Simulation summary

potassium copper telluride KCuTe in P6̄m2, (112̄0) slab, 15.4 Å film
functional: HSE06
ionization energy: 4.22 eV

palladium chloride PdCl₂, nanosheet
functional: r2SCAN+rVV10
ionization energy: 6.75 eV

HfTiSi₂O₈ in Immm, (0 0 1) slab, 9.6 Å film
functional: HISS
ionization energy: 8.71 eV

KAsF₆ in R3̄m, (112̄0) slab, 3.7 Å film
functional: WC
ionization energy: 9.26 eV

KBiSTe in R3m, (112̄0) slab, 6.4 Å film
functional: PBEsol
ionization energy: 4.33 eV

Sn₂SSe₃ in Cm, nanosheet, 2 layers
functional: r2SCAN+rVV10
remark: doubtful
ionization energy: 6.29 eV

magnesium yttrium telluride MgY₂Te₄ in C2/m, (0 1 0) slab, 10.6 Å film
functional: HSE06
ionization energy: 5.59 eV

cadmium iodide CdI₂, nanosheet
functional: r2SCAN
ionization energy: 6.71 eV

cesium barium iodide Cs₂BaI₄ in C2/m, (0 0 1) slab, 9.3 Å film
functional: HSE12
ionization energy: 6.25 eV

GaB₂As₂Sb in Imm2, (1 0 0) slab, 3.5 Å film
functional: r2SCAN
ionization energy: 5.13 eV

strontium chromium manganese fluoride SrCrMn₂F₈ in Cmmm, (1 0 0) slab, 7.0 Å film
functional: HSE06
remark: not the ground state
ionization energy: 5.24 eV

ZrTeS₄, nanosheet
functional: r2SCAN
ionization energy: 6.24 eV

Sb₂Te₅, nanosheet
functional: r2SCAN
ionization energy: 5.19 eV

CdHg₄SSe₄ in Imm2, (1 0 0) slab, 8.6 Å film
functional: mBEEF
ionization energy: 5.81 eV

Th₂N₂Se in P3̄m1, (112̄0) slab, 8.0 Å film
functional: HISS
ionization energy: 4.71 eV

yttrium zirconium oxide Y₂Zr₂O₇ in C2/m, (0 1 0) slab, 9.4 Å film
functional: LDA
ionization energy: 6.12 eV

Ra₂AsI in R3̄m, (112̄0) slab, 7.4 Å film
functional: HISS
ionization energy: 3.20 eV

cesium antimonide Cs₂Sb in Pnma, (1 0 0) slab, 16.0 Å film
functional: HISS
ionization energy: 1.41 eV

K2PtH4 in P42/mnm, (100) surface, 11.1 Å film
functional: LDA
ionization energy: 5.00 eV

calcium manganese nitride Ca₂MnN₃ in P1̄, (0 0 1) slab, 5.8 Å film
functional: PBEsol+SOC
ionization energy: 2.91 eV

RuPSe in P2₁/c, (0 1 0) slab, 11.8 Å film
functional: MS1
ionization energy: 4.80 eV

potassium arsenide KAs₂ in C2/m, (1 1 0) slab, 13.7 Å film
functional: r2SCAN+D3(BJ)-ATM
ionization energy: 3.94 eV

rubidium sodium mercury bromide RbNaHg₂Br₆ in R3̄, (112̄0) slab, 14.2 Å film
functional: PBEsol+D3
remark: doubtful: the cells may differ in a second way, such as a distortion that only some of them made, so their differences needn't come from the stated change
ionization energy: 6.79 eV

indium niobium oxide InNbO₃, neutral Nb-site vacancy (V_Nb) in a sheet, 30-atom cell
functional: r2SCAN
remark: doubtful
ionization energy: 5.97 eV

AgGaP₂Se₆ in P3̄1c, nanosheet, 1 layer
functional: r2SCAN+D3(BJ)
ionization energy: 5.62 eV

indium gallium selenide In₇GaSe₈ in R3m, nanosheet, 1 layer
functional: vdW-DF
ionization energy: 5.98 eV

Li2O in Fm-3m, (110) surface, 14.6 Å film
functional: HSE06
ionization energy: 5.87 eV

β-TaNO, (1 0 0) slab, 14.7 Å film
functional: PBEsol
ionization energy: 6.84 eV

monoclinic NaSbS₂, (0 0 1) slab, 8.5 Å film
functional: PBEsol
ionization energy: 4.49 eV

hafnium vanadium oxide HfVO₄ in P2/c, (0 1 0) slab, 5.1 Å film
functional: r2SCAN
ionization energy: 5.63 eV

hafnium zirconium sulfide Hf₃ZrS₈, Se atom occupying a S lattice site (Se_S) (next to 2 Hf and 1 Zr) in a sheet, 1 in 24
functional: mTASK
ionization energy: 6.80 eV

strontium copper nickel fluoride SrCuNiF₆ in C2, (1 0 0) slab, 8.1 Å film
functional: HSE06
ionization energy: 8.39 eV